Simulation summary

hybrid DFT (HSE06) run on aluminum nitride (AlN), Zr_Al-Zr_Al pair, charge -1, spin 1/2, about Cs symmetry, nucleus: Al with 4 N at 1.87 to 1.89 Å, 2.82 Å from the atom with the most spin, mean of 2 alike finished: quadrupole coupling eQVzz/h of ²⁷Al = -3.39 MHz, field-gradient asymmetry η = 0.34, net spin on the atom (in its Voronoi cell) = 0.047 electrons, net p spin on the atom (in its PAW sphere) = 0.002 electrons, net d spin on the atom (in its PAW sphere) = 0.009 electrons
hybrid DFT (HSE06) run on alpha-alumina in #167, C_Al-Si_Al pair, charge +1, spin 1/2, about C3 symmetry, nucleus: Al with 6 O at 1.88 to 1.96 Å, 2.76 Å from the atom with the most spin finished: quadrupole coupling eQVzz/h of ²⁷Al = 1.80 MHz, field-gradient asymmetry η = 0.00, net spin on the atom (in its Voronoi cell) = 0.011 electrons, net s spin on the atom (in its PAW sphere) = -0.001 electrons, net d spin on the atom (in its PAW sphere) = 0.002 electrons